Simulation summary

Within r2SCAN+rVV10, a two-quintuple-layer α-In₂Se₃ slab (tetrahedral sides adjoining the van der Waals gap) during interlayer slip from AcBbA-BcCaB to AcBbA-CaAbC (εxx = εyy = -2%, atomic planes listed from the bottom, A/B/C for anions and a/b/c for cations) (remark: not checked against measurements) is found to have a magnitude of the electrostatic potential step across a lone α-In2Se3 layer on this lattice of 1.393 V, a monolayer 2D elastic constant C11 of 85.7 N/m and a monolayer 2D elastic constant C12 of 37.2 N/m.